RPA@r2SCAN gives the Mo-Ru compound Mo2Ru [P-3m1] a formation energy per atom of 0.2 eV per atom.